When orthorhombic MoGeSi (Fdd2) is calculated with PET-OMat-S (machine-learned potential), the bulk modulus B0 is 170 GPa.
When hcp Cd is calculated with PBEsol, the bulk modulus B0 is 57 GPa. Experimentally, it has a bulk modulus of 46.7 GPa (298 K, isothermal).
When tetragonal Sc2InN3 (I4/mmm) (-1.2% uniaxial strain along [001]) is calculated with PBEsol, the bulk modulus B0 is 205 GPa.
When cubic V3CdN (Pm-3m) (on the lattice of Ni3CdN) is calculated with PET-OMat-S (machine-learned potential), the bulk modulus B0 is 318 GPa.